DFT results

formula & space group & theory & remark & result & expt. \\
\hline
cubic K₂BiNbO₆ & No. 225 & DFT-PBEsol & - & aggregate compressional wave velocity V_P 6.897 km s⁻¹; transverse elastic wave velocity in the polycrystal 4.088 km s⁻¹; Debye temperature from elastic constants 565.6 K & - \\
corundum V₂O₃ & - & LAK & not the ground state & near-Fermi-level density of states (DOS, window half-width ≈ 0.2 eV) 0.498 states/eV per atom; largest single-site spin moment (m_max) 1.586 μ_B & ordered moment = 1.2 μB (for V) \\